First-principles data

Within optB88-vdW, the (100) surface plane of tetragonal CuGaAl in P4/nmm, no. 129 (22.4-Å-thick slab) is found to have a work function φ of 4.8 eV. Within HSE, the (001) surface plane of orthorhombic ZrNiGe in Pnma, no. 62 (3.6-Å-thick slab) is found to have a work function φ of 3.4 eV. Within BEEF-vdW, the (10-10) surface plane of rhombohedral Y4Ag2ZnAl in R-3m, no. 166 (4.4-Å-thick slab) is found to have a work function φ of 3.4 eV. The (001) surface plane of cubic NiBiSe in P2_13, no. 198 (12.3-Å-thick slab) was studied in HISS, where its work function φ equals 4.8 eV.